At the ωB97M-V//r2SCAN+rVV10 level, MoO2Cl2 adsorbed on a full inhibitor layer of methanesulfonic acid (bound by MeSO3H + NH2* → CH3SO3* + NH3; 3.4 per nm²), less one molecule per cell, on amorphous Si₃N₄ with 4.3×10¹⁴ cm⁻² NH₂ and 4.3×10¹⁴ cm⁻² NH (surface cell area 1.16 nm²) (remark: not checked against measurements; one patch of a glass that a learned potential made; the slab has a lower form) shows a molecular adsorption energy (negative if bound) of -1.05 eV.

According to rev-vdW-DF2//r2SCAN+rVV10, Mo(CO)6 adsorbed on a full inhibitor layer of methanesulfonic acid (bound by MeSO3H → CH3SO3* + ½ H2; 6.1 per nm²), less one molecule per cell, on W (110), bare (surface cell area 1.48 nm²) (remark: not checked against measurements; the reference layer relaxed to a lower form) has a molecular adsorption energy (negative if bound) of -0.31 eV.

According to r2SCAN+rVV10, tricarbonyl(trimethylenemethane)ruthenium adsorbed on a full inhibitor layer of acetic acid (bound by AcOH + OH* → C2H3O2* + H2O; 6.7 per nm²), less one molecule per cell, on non-crystalline HfO₂ with 6.7 surface OH groups per square nanometer (surface cell area 1.19 nm²) (remark: not checked against measurements; one patch of a glass that a learned potential made) has a molecular adsorption energy (negative if bound) of -0.52 eV.

According to HSE06-D3(BJ)//r2SCAN+rVV10, butanethiol adsorbed on methylated amorphous SiO₂ with 2.8 × 10¹⁴ Si-CH₃/cm² and 1.4 × 10¹⁴ OH/cm² (SiOCH model) (surface cell area 1.45 nm²) (remark: not checked against measurements; one patch of a glass that a learned potential made; the slab may have a lower form) has a molecular adsorption energy (negative if bound) of -0.87 eV.